Computed values

[DFT (r2SCAN)] V₂H (#141), ε_biax = -2% in the (001) plane: DOS within ~0.4 eV of EF = 0.651 states/eV per atom, average in-plane stress (tensile positive) = -8.499 GPa
[DFT (PBE)] HfTi₇Si₈ (#6), -4.5% (001) biaxial strain, out-of-plane dimension fixed: DOS within ~0.4 eV of EF = 0.355 states/eV per atom
[DFT (PBEsol)] InCuO (#15), under 2.5 GPa pressure (remark: doubtful: the average over energy may be far from the value at the Fermi level itself, and can even change the other way): DOS within ~0.4 eV of EF = 0.213 states/eV per atom
[DFT (PBEsol)] MoTe2, sheet: DOS within ~0.4 eV of EF = 0.297 states/eV per atom